First-principles data

Rb2BiSbO4 in C2
functional: r²SCAN+D3(BJ)-ATM
remark: doubtful: it includes the strain energy of another functional's geometry
excess enthalpy over a mechanical mixture of C2/c RbSbO2 and C2/c RbBiO2: -0.219 meV/atom